First-principles data

| compound | symmetry | method | remark | ΔE_mix vs. R3m LiAlS2 and R3m LiGaS2 [meV atom⁻¹] |
|---|---|---|---|---|
| Li3AlGa2S6 | Cm | RPA@r²SCAN | doubtful: it includes the strain energy of another functional's geometry | 3.380 |